Simulation summary

AuI2Rb (I-42m); r²SCAN+rVV10; formation energy: -0.86 eV per atom
Ca3N2 (R-3c); an optimally tuned hybrid (PBE-based); calculated excess of the least direct gap over the band gap, by the optimally tuned hybrid: 0.12 eV; tuned share of exact exchange at short range: 15.2 %; spread of the Wannier function that it's tuned on: 2.03 Å²
As2CuLa (P4/nmm); r²SCAN; density: 7.00 g/cm³; energy above competing phases: 6 meV/atom; cohesive energy: 4.38 eV/atom; states at Fermi level: 0.23 per eV per atom
As2BaPd3Te2 (R-3m); HSE06; calculated least direct gap: 0.32 eV